DFT results

Crystal & System & Method & Remark & Mole fraction at the temperature giving a vapor pressure of 1 Torr \\
\hline
gaseous Mo2F8O2 in the saturated vapor over solid MoOF4 & chain-like P21/c structure with a 8-formula-unit primitive cell & r2SCAN-D4//rev-vdW-DF2 & the same calculation in rev-vdW-DF2 missed its lab check on differences between like compounds; melting and decomposition are ignored & 0.041 \\
gaseous Ga2(OSiMe3)2Cl4 in the saturated vapor over solid Ga2(OSiMe3)2Cl4 & molecular crystal, space group P21/c, Z = 2 in the primitive cell, hypothetical structure based on the Al analogue & PBE0-D4//rev-vdW-DF2 & the same calculation in rev-vdW-DF2 missed its lab check on differences between like compounds; melting and decomposition are ignored; this method overstates metal-organics' vapor pressures, on average over tenfold & 1 \\